Calculated properties

compound	space group	method	remark	formation energy [eV per atom]
HgGeBi2	P3m1	GGA-PBEsol	-	0.27
TiSnSe4 (titanium tin selenide)	Imma, #74	RPBE	doubtful: it includes the strain energy of another functional's geometry	-0.60
MnCoPd	I4mm	PET-OMat-S (machine-learned potential)	-	0.03
FeNbTe4 (iron niobium telluride)	Pm, #6	MS2	doubtful: it includes the strain energy of another functional's geometry	-0.29
intermetallic ZrCu2Hg	Fm-3m, #225	SCAN	-	-0.22
intermetallic Ti2Nb4Fe7	R-3m, #166	GGA-PBE	-	-0.18
intermetallic Co10NiAg	P3m1, #156	GGA-PBE	-	0.10
Ga4Al2N5Sb	P3m1, #156	SevenNet-0 (machine-learned potential)	-	-0.63
ScGa3O6 (scandium gallium oxide)	Cm, #8	MACE-MPA-0 (machine-learned potential)	-	-2.43
Cs6OBr4	R-3c, #167	GGA-PBEsol	-	-1.71
Ge2SbGaTe5	P3m1, #156	LDA	doubtful: it includes the strain energy of another functional's geometry	-0.10
AuSbS2	R3m, #160	r²SCAN	-	0.03
TiSnTe4 (titanium tin telluride)	P3m1, #156	PBE+D3(BJ)	-	-0.35
intermetallic TiCuAl2	P4/mmm, #123	MACE-MPA-0 (machine-learned potential)	-	-0.38
Ag3Au5	I4/mmm	GGA-PBE	-	-0.05
IrCo2Ni	P3m1	GGA-PBEsol	-	0.07